[N12] Eu2AgAuAs2 (P-6m2), under uniaxial strain of +3% in the [1-100] direction: net moment = 2.33 μB/atom
[HSE06 hybrid DFT] YSc2ZnN (P4/mmm): lowest optical phonon at the zone centre (negative if imaginary) = 99.76 cm⁻¹
[HSE06 hybrid DFT] BaRu2AsP (I4mm): volume = 20.4 Å³/atom
[r2SCAN meta-GGA] IrSbTe (P213), +1% biaxial strain in the (111) plane: hole mass (harmonic mean over directions) = 0.286 m_e, energy relative to the unstrained cell = 3.522 meV/atom, mean in-plane stress, positive in tension = 2.497 GPa
[HSE06 hybrid DFT] Fe6InSb (P4/mmm) (remark: doubtful): volume = 14.6 Å³/atom
[HSE06 hybrid DFT] CdTiN2 (I-42d) (remark: doubtful: it includes the strain energy of another functional's geometry): energy of formation = -0.78 eV/atom
[HSE06 hybrid DFT] Hg2Zn5S7 (R3m): energy of formation = -0.74 eV/atom
[WC] Ti2CSn (Ama2): density of states within about 0.2 eV of the Fermi level = 0.856 states/eV per atom
[GLLB-SC] CsCu2P (I41/amd), pressurized to 0.5 GPa: mean electron mass = 0.52 m_e
[DFT (PBEsol)] Cu3Bi (I4/mmm): energy of formation = 0.26 eV/atom
[DFT (PBEsol)] TlCrF6 (R-3), +0.75% biaxial strain in the (0001) plane: largest spin moment on one atom = 2.707 μB, magnetocrystalline anisotropy (positive for an easy axis) = -0.003 meV/atom, magnetocrystalline anisotropy per volume (positive for an easy axis) = -0.040 MJ/m³, orbital moment of the most magnetic element = -0.044 μB, energy relative to the unstrained cell = -0.193 meV/atom, mean in-plane stress, positive in tension = 0.226 GPa
[HSE06 hybrid DFT] SrLaVO4 (I4mm) (remark: doubtful: the cells may be in different spin or electronic states, so their differences needn't come from the stated change): computed band gap = 0.91 eV
[HSE06+D3] Sn2PtS3Se3 (P3m1), (0001)-plane biaxial strain: +1.6%: strain normal to the (0001) plane = -1.843 %
[DFT (PBEsol)] InAlO3 (R3c): bulk modulus = 181 GPa
[HSE06 hybrid DFT] double perovskite Cs2CuSbCl6: computed smallest direct gap = 2.883 eV
[MACE-MPA-0 (machine-learned potential)] ReMoPAs3 (Cm): energy of formation = -0.21 eV/atom
[MS-PBEl] LaYGeN2O2 (P3m1): volume = 17.2 Å³/atom
[HSE06 hybrid DFT] Sc2TaCo2 (Cmmm): volume = 17.1 Å³/atom
[r2SCAN meta-GGA] PdNi5 (P-62m) (remark: without LO-TO splitting): top optical phonon = 270 cm-1
[MS-PBEl] In6N3P2As (Pmm2): energy of formation = 0.36 eV/atom
[r2SCAN meta-GGA] Cs3PSeS2 (Cm), Cm-type order, 33% pairs of dissimilar atoms: volume = 35.7 Å³/atom
[LDA+SOC] Fe2Si (P-3m1), under uniaxial strain of -0.8% in the [0001] direction: computed band gap = 0.00 eV
[r2SCAN meta-GGA] Sc4NiPt3Cu4Sn4 (P-43m), (001)-plane biaxial strain: +3%: volume = 16.8 Å³/atom
[PET-MAD-S 1.6 (machine-learned potential)] La2Fe2CoPtB4 (C222), under uniaxial strain of +1.5% in the [001] direction: volume = 14.2 Å³/atom